Calculated properties

crystal	space group	case	method	formation enthalpy [eV]
CdO	P63mc	neutral H interstitial, 32-atom cell, O-rich	r2SCAN+D3(BJ)	-0.18